Computed values

amorphous InGaZnO4 with a low mass density of 4.75 g cm⁻³, O atom (bonded to 2 In and 2 Zn at 2.00 to 2.24 Å), defect-free, quenched sample 2; r2SCAN (remark: such values missed their lab check; a learned potential made the glass; the sign means little, as η is near 1); ¹⁷O quadrupole coupling constant (C_Q): 3.45 MHz; quadrupolar asymmetry parameter ηQ: 0.94